Simulation summary

r²SCAN run on Ni₂ScLaSi₂ [P3̄m1] finished: Vzz(Si) = 3.06 ×10²¹ V/m², Si quadrupolar asymmetry parameter ηQ = 0.00
r2SCAN+rVV10 run on TlLaSiS4 [P21] finished: Vzz(Si) = -1.21 ×10²¹ V/m², Si quadrupolar asymmetry parameter ηQ = 0.50